{"formula": "SnGeSe2", "sg": "No. 26", "xc": "r²SCAN+rVV10", "ΔHf [eV per atom]": -0.34}
{"formula": "Mg2Mn(PO4)2", "sg": "No. 14", "xc": "r²SCAN+U", "G [GPa]": 38.8, "Young's modulus [GPa]": 99.4, "ν": 0.28, "density [g/cm^3]": 2.96, "K [GPa]": 71.6, "universal elastic anisotropy index": 0.56}
{"formula": "C10H12N2O7", "sg": "No. 1", "xc": "r²SCAN+rVV10", "average volume of carbon atoms by Bader partitioning [Å³]": 7.7, "average volume of hydrogen atoms by Bader partitioning [Å³]": 3.9, "average volume of oxygen atoms by Bader partitioning [Å³]": 16.5, "average volume of nitrogen atoms by Bader partitioning [Å³]": 13.0}
{"formula": "Mg2Cu4Au3", "sg": "C2/m", "xc": "r²SCAN", "average volume per atom [A^3/atom]": 14.7}
{"formula": "ZrTaNb2", "sg": "Fm-3m", "xc": "r²SCAN", "spectral reflectance R(λ) at 450 nm [%]": 47, "spectral reflectance R(λ) at 550 nm [%]": 41, "spectral reflectance R(λ) at 633 nm [%]": 62, "spectral reflectance R(λ) at 650 nm [%]": 67}
{"formula": "Co2SeS3", "sg": "P-3m1", "xc": "r²SCAN+rVV10", "product of resistivity and electron mean free path along the least favourable axis [×10⁻¹⁶ Ω m²]": 21.1}
{"formula": "Ba2ThTiS6", "sg": "C2/m", "xc": "r²SCAN + spin-orbit coupling", "r2SCAN+SOC band gap [eV]": 1.09}
{"formula": "Co-Au-Al compound Co2AuAl3", "sg": "No. 123", "xc": "r²SCAN", "elastic modulus c11 [GPa]": 246, "elastic modulus c12 [GPa]": 127, "elastic modulus c13 [GPa]": 126, "elastic modulus c33 [GPa]": 231, "elastic modulus c44 [GPa]": 98.8, "elastic modulus c66 [GPa]": 114}
{"formula": "C18H22CuN4O6", "sg": "P-1", "xc": "r²SCAN+rVV10", "avg. Bader charge (N) [e]": -1.35, "avg. Bader charge (H) [e]": 0.12, "avg. Bader charge (Cu) [e]": 1.14, "avg. Bader charge (C) [e]": 0.51, "avg. Bader charge (O) [e]": -1.25}
{"formula": "lanthanum copper gallium germanide LaCuGaGe2", "sg": "No. 119", "xc": "r²SCAN", "Ge-site Vzz [×10²¹ V/m²]": 8.97, "Ge quadrupolar asymmetry parameter ηQ": 0.93, "magnitude of the Ge quadrupole coupling constant [MHz]": 42.5, "highest NQR transition frequency for Ge [MHz]": 6.57}
{"formula": "zinc beryllium oxide Zn3BeO4", "sg": "No. 121", "xc": "r²SCAN", "pressure derivative of the band gap [meV/GPa]": 16.3, "calculated band-gap deformation potential dE_g/d ln V [eV]": -2.71, "calculated dE_g^dir/d ln V [eV]": -2.71, "K [GPa]": 166}
{"formula": "Y-Au-Al compound Y3Au4Al4", "sg": "No. 71", "xc": "r²SCAN", "nearest-neighbour Au–Al distance [angstrom]": 2.56, "nearest-neighbour Y–Au distance [angstrom]": 3.13}